r2SCAN with HSE06 band edges predicts that Ti on Nb's site in Ca4Nb2O9 [P21/c] (site 4e at 0.33 0.51 0.16) has a number of unpaired electrons per defect of charge +2 of 1, a number of unpaired electrons per defect of charge +1 of 0.00 and a number of unpaired electrons per defect of charge -1 of 0.00.

r²SCAN predicts that the (001) surface of Sc5HfN4 [C2/m] (ending in half a plane of Sc over Sc and N) has a scalar surface stress ½ Tr f (positive if tensile) of 0.9 N/m.

r2SCAN+rVV10 with HSE06 band edges gives Sn on As's site in InAsSe3 [C2/m] (remark: further charges may be stable) an ε(+/-) − Ev of 0.41 eV and an Ec − ε(+/-) of 0.47 eV.

r²SCAN predicts that Ca₃IrO₆ [R3̄] has a shortest Ir–O bond length of 1.93 Å and a shortest Ca–O bond length of 2.29 Å.

r²SCAN gives the complex formed by Zn on the Ga site and Al replacing Ga in InGaZnO₄ [P2/m] (atomically ordered alloy) a relative energy of the most stable configuration found at 4.51 Å separation (q = -1, closest pair set to zero) of 0.01 eV and a relative energy of the most stable configuration found at 4.61 Å separation (q = -1, closest pair set to zero) of 0.02 eV.

r²SCAN gives a random solid solution of Gd₃Bi₀.₂₅Sb₀.₇₅O₃ [C2/m] a ΔHf of -3.01 eV per atom.

r2SCAN+rVV10 predicts that the (011) surface of La₅AuSe₄ [Immm] (terminated by half a plane of Au, with La beneath) has a work function Φ of 2.76 eV.

r2SCAN+rVV10 gives the (211) surface of La4SiAs2 [I-42d] (ending in 2 La over 2 As) a work function Φ of 1.92 eV.

r2SCAN with HSE06 band edges gives Cl on O's site in tetragonal YNbO4 [I41/a] a number of unpaired electrons per defect of charge +1 of 0.00, a number of unpaired electrons per defect of charge 0 of 1 and a number of unpaired electrons per defect of charge -1 of 0.00.

r²SCAN gives the (100) surface of baddeleyite-type NbON (O-terminated, with Nb beneath, from the bulk band edges) an IP of 7.19 eV.

r²SCAN gives a random solid solution of MgSiₓGe₁₋ₓP₂ (x = 0.25) [I4̄2d] a mean Si–P NN distance of 2.26 Å and a mean Ge–P NN distance of 2.33 Å.

r2SCAN with HSE06 band edges predicts that a missing Sr atom in Sr₂MgWO₆ [I4/m] (remark: further charges may be stable) has a zero-phonon transition energy for electron capture by the q = -1 defect of 3.34 eV, a Franck–Condon relaxation energy on electron trapping by the -1 charge state of 1.36 eV, an avg. phonon energy (e⁻ capture at q = -1) of 50 meV, a lower bound on the Huang–Rhys factor S for electron capture in charge state -1 of 27.3, a classical electron capture barrier ΔEb (initial charge -1) of 0.73 eV and a PL peak position for radiative electron capture by the -1 charge state of 1.98 eV.

r²SCAN predicts that the (201) surface of HfZr4TiSi4 [P4/m] (ending in 2 Si over 2 Zr) has a magnetization integrated within the sphere around each topmost Ti atom of 1.18 μB.

HSE06 gives a missing Se atom in Cu₂HgSiSe₂S₂ [Fmm2] an ε(2+/0) − Ev of 0.20 eV, an Ec − ε(2+/0) of 1.12 eV, an ε(0/-) − Ev of 1.25 eV and an Ec − ε(0/-) of 0.06 eV.

r²SCAN predicts that the (101) surface of U₂SbN₂ [I4/mmm] (U-terminated, with N beneath) has a magnetization integrated within the sphere around each topmost U atom of 1.33 μB.

r2SCAN+rVV10 with HSE06 band edges predicts that interstitial Pd in Ta2PdS6 [C2/m] (in the growth that favours it most) (remark: further charges may be stable) has a defect formation energy ΔHD,q (q = +2, EF = EV) of -0.04 eV, a defect formation energy ΔHD,q (q = +1, EF = EV) of 0.20 eV and a defect formation energy ΔHD,q (q = 0, EF = EV) of 0.48 eV.

HSE06 gives the complex formed by a F interstitial defect and C replacing Si in zinc-blende SiGe (atomically ordered alloy) (remark: C_Si–F_i(-1) can rearrange into a lower defect) a total magnetisation (charge state -1) of 0 μB.

r²SCAN predicts that the complex formed by a H interstitial defect and a H interstitial defect in rhombohedral LaAlO₃ (remark: at or just beyond a band edge in HSE06) has an ε(0/2-) − Ev of 4.63 eV.

r2SCAN with HSE06 band edges predicts that Si on P's site in BaP10 [Cmc21] (site 4a at 0 0.41 0.22) has a number of unpaired electrons per defect of charge +1 of 0.00, a number of unpaired electrons per defect of charge 0 of 1 and a number of unpaired electrons per defect of charge -1 of 0.00.

r²SCAN predicts that the (100) surface of SrLaRh₄ [F4̄3m] (terminated by half a plane of La, with 2 Rh beneath) has a scalar surface stress ½ Tr f (positive if tensile) of 0.8 N/m.

HSE06 predicts that the complex formed by a missing O atom and Si on the Hf site in zircon-type HfSiO₄ has a metastable ε(2+/+) − Ev of 3.87 eV, a metastable Ec − ε(2+/+) of 3.37 eV, a metastable ε(+/0) − Ev of 3.68 eV and a metastable Ec − ε(+/0) of 3.56 eV.

r2SCAN+rVV10 predicts that the (001) surface of CsAgO [I4/mmm] (CsAgO-terminated, with CsAgO beneath) has a position of filled surface states above the valence band edge of 0.22 eV and a scalar surface stress ½ Tr f (positive if tensile) of 0.3 N/m.

r2SCAN with HSE06 band edges gives a missing Cu atom in β-BaCu₄S₃ (at (0, 0.09, 0.52), Wyckoff 8f, defect E_form minimized over allowed chemical potentials) (remark: The perfect crystal gains by a distortion that a defect or a carrier set off in another calculation, so it is probably unstable at 0 K, and these numbers are for the undistorted form) a defect formation energy ΔHD,q (q = 0, EF = EV) of 0.29 eV and a defect formation energy ΔHD,q (q = -1, EF = EV) of 0.31 eV.

HSE06 gives the complex formed by Mg replacing Si and B replacing C in 4H-SiC [P6₃mc] (remark: B_C–Mg_Si(+3) can rearrange into a lower defect; B_C–Mg_Si can rearrange into a lower defect) a binding energy of the complex (EF at the VBM, > 0 is attractive) of 3.13 eV.

r²SCAN gives the (011) surface of YbCuW₂O₈ [P2/c] (terminated by O (out of CuO), with half a plane of O, Cu (out of CuO) and W beneath) an outward displacement of the outermost O atoms relative to the slab centre of 0.00 Å.

HSE06 gives the complex formed by Sc replacing Ga and Ge replacing Ga in wurtzite GaN a binding energy of the complex (Ge_Ga⁺ + Sc_Ga⁰ ⇌ (Ge_Ga-Sc_Ga)⁺, > 0 is attractive) of 0.03 eV.

r2SCAN+rVV10 with HSE06 band edges gives F replacing Te in Cu₂InGaTe₂Se₂ [C2] (Δμ at the growth limit of lowest defect ΔHf) a formation energy ΔEf with the Fermi level at the center of the bandgap of 1.45 eV.

r²SCAN predicts that the (101̄0) surface of Ca₃SeS₂ [P3̄m1] (terminated by Ca (out of CaS), with S (out of CaS) and CaSe beneath) has a computed electronic band gap of the surface of 1.69 eV.

r2SCAN+rVV10 gives a random solid solution of CdₓMn₁₋ₓSe (x = 0.75) [F4̄3m] an atomic volume of 27.5 Å³/atom.

r2SCAN+rVV10 with HSE06 band edges gives Ba replacing Cs in CsAsSe₂ [Pbca] (Δμ at the growth limit of lowest defect ΔHf) a defect formation energy ΔHD,q (q = +1, EF = EV) of 0.34 eV and a defect formation energy ΔHD,q (q = -1, EF = EV) of 3.25 eV.

r2SCAN+rVV10 with HSE06 band edges predicts that a native Ga interstitial in zinc-blende GaSb (Δμ at the growth limit of lowest defect ΔHf) has a formation energy ΔEf with the Fermi level at the center of the bandgap of 1.76 eV.

r2SCAN+rVV10 predicts that the (100) surface of La4PtTe2S [P2/m] (ending in half a plane of TeS over La) has a γ_surf of 1.09 J/m2.